Calculated properties

Cs2BeO2 [P21/c, monoclinic] was studied in r²SCAN, where its heat of formation equals -2.0 eV per atom.
TlSn2VBr8 [P-1, triclinic] was studied in r2SCAN+U+rVV10, where its heat of formation equals -0.9 eV per atom.
Zr8Mn [I4/mmm, tetragonal] was studied in r²SCAN, where its heat of formation equals 0.1 eV per atom.
Within r²SCAN, Ti3FeC [Cmcm, orthorhombic] is found to have a heat of formation of -0.4 eV per atom.
K4(O2)F6 [P-1, triclinic] was studied in r²SCAN, where its heat of formation equals -1.9 eV per atom.
La3Pt2Cu2Si4 [Immm, orthorhombic] was studied in r²SCAN, where its heat of formation equals -0.9 eV per atom.
Within r²SCAN, Pt2TiIn [Pmmn, orthorhombic] is found to have a heat of formation of -0.8 eV per atom.
Within r²SCAN, MnFe4Ni15 [P4/mmm, tetragonal] is found to have a heat of formation of -0.1 eV per atom.
MnSbO4 [Cmmm, orthorhombic] was studied in r2SCAN+U+rVV10, where its heat of formation equals -1.8 eV per atom.
K2PtF8 [C2/m, monoclinic] was studied in r²SCAN, where its heat of formation equals -1.9 eV per atom.
DyNiGa2 [Cmcm] was studied in r²SCAN, where its heat of formation equals -0.7 eV per atom.
ZrCr2 [Cmcm, orthorhombic] was studied in r²SCAN, where its heat of formation equals 0.1 eV per atom.
Within r²SCAN, Sr5ZnGa6S15 [Ama2, orthorhombic] is found to have a heat of formation of -1.5 eV per atom.
Within r²SCAN, Sc2TiTaN4 [P2/m, monoclinic] is found to have a heat of formation of -1.9 eV per atom.
C16H18Br2N2Zn [P21/m, monoclinic] was studied in r2SCAN+rVV10, where its heat of formation equals -0.1 eV per atom.
Ag2Cr2SbS6 [C2/m, monoclinic] was studied in r²SCAN, where its heat of formation equals -0.6 eV per atom.
Within r2SCAN+U, Cu6MgOF11 [P1, triclinic] is found to have a heat of formation of -1.9 eV per atom.
Within r²SCAN, Y4GaSe2S [P2/m] is found to have a heat of formation of -1.8 eV per atom.
Within r²SCAN, Sr2Ga3Ge [Pmm2, orthorhombic] is found to have a heat of formation of -0.6 eV per atom.
C14H8N6O4Pb [P21212, orthorhombic] was studied in r2SCAN+rVV10, where its heat of formation equals -0.2 eV per atom.
Sc5Mg4Ti [P4/mmm, tetragonal] was studied in r²SCAN, where its heat of formation equals 0.0 eV per atom.
C16H16CuO4 [P-1, triclinic] was studied in r2SCAN+rVV10, where its heat of formation equals -0.2 eV per atom.
La11Pd4Zn9 [Cmmm, orthorhombic] was studied in r²SCAN, where its heat of formation equals -0.5 eV per atom.
La4Sn3 [I-43d, cubic] was studied in r²SCAN, where its heat of formation equals -0.9 eV per atom.